1. Mg8NiPd5Cu2 (P2/m, #10): DFT-HSE06 calculated electronic band gap 0.0 eV
2. AgFeRh4Al2 (P4/mmm, #123): DFT-HSE06 calculated electronic band gap 0.0 eV
3. InSe, isolated sheet: PBE0@PBE calculated electronic band gap 2.9 eV
4. Ni2RhAl4 (I4/mmm, #139): r2SCAN+rVV10 calculated electronic band gap 0.0 eV
5. Sc3As2S (Immm, #71): DFT (LDA) calculated electronic band gap 0.0 eV
6. TiTa2Nb2 (C2/m, #12), (100) slab, 20.0 Å thick film: HISS calculated electronic band gap 0.0 eV
7. NaAlH4 (I41/a, #88), (101) slab, 13.5 Å thick film: GW (G0W0@PBEsol) (remark: doubtful) calculated electronic band gap 7.1 eV
8. TaSn, (001) thin film, ≈11 Å thick, Sn → Ge substitution at the outermost Sn sites: DFT-HSE06 calculated electronic band gap 0.0 eV